When BiTaO4 in I41/amd is calculated with MACE-MPA-0 (machine-learned potential), the formation enthalpy is -2.26 eV per atom. We ran r2SCAN-L on TaW4MoAs6 in P3m1, no. 156 (remark: doubtful: it includes the strain energy of another functional's geometry) and found that its formation enthalpy is 0.42 eV per atom. We ran MACE-MPA-0 (machine-learned potential) on Nb4MnRu in Pmma, no. 51 and found that its formation enthalpy is -0.14 eV per atom. When TiWPtSi3 in Amm2 is calculated with LDA (remark: doubtful: it includes the strain energy of another functional's geometry), the formation enthalpy is -0.41 eV per atom. We ran r2SCAN on CsTlZn2Sb2 in P-3m1 and found that its formation enthalpy is -0.29 eV per atom. When YAgSn2S4 in P2/m, no. 10 is calculated with LAK (remark: doubtful: it includes the strain energy of another functional's geometry), the formation enthalpy is -0.92 eV per atom. We ran rVV10 on C12H14N2O2Se4 in P21/c, no. 14 and found that its formation enthalpy is -0.14 eV per atom. We ran mBEEF on Sn2Ge3Se3Te2 in R-3m (remark: doubtful: it includes the strain energy of another functional's geometry) and found that its formation enthalpy is -0.13 eV per atom.